According to HSE06 ΔSCF on r2SCAN+rVV10 geometries, a surface Zn atom (bonded to H and 3 O; 1.7 Å below the adsorbate-free surface's top heavy atom) beside intact adsorbed SiHMe3 on pristine surface of amorphous InGaZnO4 (coverage 0.86 per nm²) (remark: its lab check passed, but had no case like this; one small patch, and a learned potential made the glass; its calibration, in a metal, may not carry over; at best metastable, as a reacted form is lower) has a Zn 2p3/2 BE (vs. E_vac of the adsorbate-free surface, one-point calibration to experiment) of 1027.81 eV.
At the HSE06 ΔSCF on r2SCAN+rVV10 geometries level, a surface Zn atom (bonded to 3 O and 2 F; 1.1 Å below the surface's top heavy atom; one of 6 alike) of fluorinated wurtzite ZnO(0001), with 5.6 bridging F per nm² (remark: its lab check passed, but had no case like this; the slab has an unscreened polarization field; its calibration, in a metal, may not carry over) shows a Zn 2p3/2 ionization potential (IP, relative to vacuum, aligned to one experimental line) of 1027.36 eV.